Simulation summary

* BeSe$_2$TeZn$_2$ in Cm, monoclinic: HSE06 arithmetic mean of the Voigt and Reuss shear moduli 32.34 GPa, E$_{Hill}$ 82.44 GPa, E$_{mix}$ (ref. BeZn$_2$Te$_3$ and BeZn$_2$Se$_3$, both P3m1) 17.23 meV atom⁻¹, Poisson's ratio (Hill) 0.275, longitudinal wave velocity of the polycrystalline aggregate 4.500 km/s, transverse sound velocity v$_t$ of the polycrystalline aggregate 2.508 km/s
* BaGe$_2$Sn$_2$ in I4/mmm, tetragonal, $\mathrm{Cs_{Ba}}$, 1 in every 5 substituted: r²SCAN+SOC D(E) averaged from about 0.4 eV below to about 0.4 eV above E$_F$ 0.354 states/eV per atom
* CsKCd2P2 in P-3m1, (11-20) surface, 4.4 Å film: PBEsol CBM depth below vacuum 1.23 eV
* I$_2$PdTe in P2$_1$/m, monoclinic, sheet, 1-layer slab: r²SCAN+D3(BJ) VBM depth below vacuum 5.92 eV
* Hf$_2$NbTe$_2$ in I4/mmm, tetragonal, $\mathrm{Hf_{Te}}$ (q = 0), 25-atom host supercell: r²SCAN+D3(BJ) average outward displacement of the defect's nearest neighbors 0.051 angstrom, largest atomic shift in the host crystal 0.207 angstrom
* Fe8Co2Ni5Pt in C2/m, far pair: r2SCAN closest separation of the Pt atom pair 4.303 angstrom
* Si$_4$Sr$_5$ in C2/m, monoclinic, (010)-oriented surface, t$_{film}$ = 9.6 Å: r²SCAN+D3(BJ)-ATM specific surface energy 0.99 J/m²
* AlB$_2$GeHf$_4$ in Amm2, orthorhombic: optPBE-vdW D(E) averaged from about 0.4 eV below to about 0.4 eV above E$_F$ 0.568 states/eV per atom
* C$_4$NbTa$_2$Ti in R3m, rhombohedral: optB88-vdW D(E) averaged from about 0.4 eV below to about 0.4 eV above E$_F$ 0.326 states/eV per atom
* Ti2RhC in R-3m, neutral C vacancy, 28-atom cell: r²SCAN+SOC D(E) averaged from about 0.4 eV below to about 0.4 eV above E$_F$ 0.689 states/eV per atom
* Hf$_2$InV in P4/mmm, tetragonal, $\mathrm{Sn_{V}}$, 1 in every 8 substituted: r2SCAN cell parameter a 3.402 angstrom, unit-cell edge length c 6.932 angstrom, mean distance between the dopant and its 8 nearest neighbours 2.943 angstrom, ΔV$_{atom}$/V$_{atom}$ 1.937 %
* Y2AuSi2 in P4/mbm, (100) surface, 10.2 Å film: HSE06 theoretical VBM–CBM gap 0.00 eV
* Ca2Pd3Sb2 in C2/m, (100) surface, 14.9 Å film: r2SCAN average distance from each atom to its closest neighbor 2.808 angstrom, geometric slab thickness excluding atomic radii 13.20 angstrom, minimum nearest-neighbour distance 2.675 angstrom
* Co$_{11}$Cu$_3$ in P$\bar{6}$m2, hexagonal, $\mathrm{Au_{Cu}}$ (site 1 of 2), doped with 11.1% gold: PBEsol D(E) averaged from about 0.4 eV below to about 0.4 eV above E$_F$ 0.965 states/eV per atom, spin polarization near E$_F$ -49.23 %, net magnetic moment of the simulation cell (spin only) 51.54 μ_B, maximum spin magnetic moment on a single atom 1.630 μ_B
* VOF2 in P21/c, Cl substituting for O, 1 in 8: r²SCAN+D3(BJ) theoretical max. energy gap near E$_F$ 0.483 eV, theoretical HOMO-LUMO energy gap ΔE$_{HL}$ 0.399 eV
* GaNaO$_2$ in I$\bar{4}$2d, tetragonal, (110)-oriented surface, t$_{film}$ = 7.3 Å: r2SCAN theoretical VBM–CBM gap 2.95 eV
* As$_3$Au$_4$Ba$_2$PSr$_2$ in C2, monoclinic: PET-MAD-S 1.6 (machine-learned potential) ΔE$_f$ -0.97 eV/atom
* Al$_2$Cu$_2$NiPtTi$_2$ in P$\bar{4}$m2, tetragonal: r2SCAN cell parameter a 4.222 angstrom, unit-cell edge length c 6.102 angstrom
* Mg$_{15}$Sb in P$\bar{6}$m2, hexagonal, $\mathrm{V_{Mg}}$ (q = 0) (site 2 of 5), antimony-rich, 48 atoms/cell: PET-OMat-S (machine-learned potential) E$_{form}$ 0.79 eV
* Sr3Ga3Si2SbO14 in P321: r²SCAN+D4 ΔE$_f$ -2.75 eV/atom
* AgB$_2$CuS$_4$ in I$\bar{4}$, tetragonal: r2SCAN density 4.409 g/cm^3, average distance from each atom to its closest neighbor 2.059 angstrom, cell parameter a 5.225 angstrom, unit-cell edge length c 8.864 angstrom, mean interatomic distance between copper and its 4 nearest neighbouring atoms 2.343 angstrom, mean interatomic distance between silver and its 4 nearest neighbouring atoms 2.458 angstrom
* AlAuNb in P$\bar{6}$m2, hexagonal, (11$\bar{2}$0)-oriented surface, t$_{film}$ = 6.6 Å: HSE06 (remark: doubtful: the smearing may have much effect on the result) work function Φ 4.77 eV
* GeLaRu$_2$Si in I4mm, tetragonal, (100)-oriented surface, t$_{film}$ = 4.2 Å: PBEsol specific surface energy 2.03 J/m²
* Sr2Zn3Ga4Ge in P-4m2, neutral O interstitial, 30-atom cell: HSE06 D(E) averaged from about 0.4 eV below to about 0.4 eV above E$_F$ 0.260 states/eV per atom